Compound & Method & Remark & Result \\
\hline
crystalline Mo$_{3}$WN$_{4}$ on an Al$_{2}$O$_{3}$ substrate, with 7 O/nm² at the interface & r2SCAN & a learned potential made the glass & work function of the metal surface exposed by separating the interface 4.970 eV \\
crystalline Mo$_{3}$TaC$_{4}$ on a ZrO$_{2}$ substrate, with 7 O/nm² at the interface & r2SCAN & a learned potential made the glass & work function of the metal surface exposed by separating the interface 5.736 eV \\
crystalline MoN on a HfSiO$_{4}$ substrate & r2SCAN & a learned potential made the glass & work function of the metal surface exposed by separating the interface 3.593 eV; unrelaxed W$_{sep}$ 1.187 J/m² \\
Pd3Ti on amorphous ZrO2 & r2SCAN & a learned potential made the glass & work function of the metal surface exposed by separating the interface 4.262 eV; unrelaxed W$_{sep}$ 1.870 J/m² \\